Calculations on tetragonal KAlTe₂ (I4/mcm) with r²SCAN+rVV10 yield a vibrational free energy at 50 K of 25 meV/atom, a vibrational free energy at 100 K of 19 meV/atom, a vibrational free energy at 200 K of -7 meV/atom, a vibrational free energy at 298 K of -43 meV/atom, a vibrational free energy at 600 K of -199 meV/atom and a vibrational free energy at 1000 K of -464 meV/atom.

With r²SCAN + spin-orbit coupling, we obtain for valence-band holes in cubic perovskite PrAlO₃ a S at carrier concentration 1e+18 cm⁻³ and T = 600 K of 745 uV/K, a S at carrier concentration 1e+19 cm⁻³ and T = 600 K of 547 uV/K, a S at carrier concentration 1e+20 cm⁻³ and T = 600 K of 350 uV/K and a S at carrier concentration 1e+21 cm⁻³ and T = 600 K of 172 uV/K.